Simulation summary

Crystal	Symmetry	System	Functional	Result
Ca2Si2As3Br3	Cm	-	DFT (PBEsol)	cell length a 18.77 Å; b-axis length 4.077 Å; unit-cell parameter c 7.085 Å; density 3.720 g/cm3; ⟨d_NN⟩ 2.549 Å; lattice angle β of the conventional cell 98.51 degrees
zinc-blende SiGe	F-43m	(110) surface, 5.9 Å film, hydrogen-capped	rSCAN	E_vac − E_CBM 3.1 eV
Li2PtSb	F-43m	neutral Li-on-Pt antisite, 32-atom cell	DFT (PBE)	D(E) averaged from about 0.4 eV below to about 0.4 eV above E_F 0.281 states/eV per atom
chalcopyrite MgGeAs₂	-	-	DFT (PBEsol)	calculated VBM–CBM gap 0.7 eV
beta-MgCl₂	-	neutral Cl vacancy, under +1% of biaxial strain in the (0001) plane, 72-atom cell	rVV10	average outward displacement of the defect's nearest neighbors -0.040 Å; largest displacement magnitude among host-lattice atoms 0.062 Å
tantalum manganese germanide TaMnGe₄	C2/m	(100) slab, 4.1 Å film	DFT-LDA	surface energy σ 1.4 J m⁻²
hafnium telluride HfTe₃	P2₁/m	2D sheet, 3 layers	PBE+D3(BJ)	calculated VBM–CBM gap 0.0 eV
Ge2BiSbTe5	Cm	-	PET-OMat-S (machine-learned potential)	lowest zone-center optical phonon frequency (negative if imaginary) -68.77 1/cm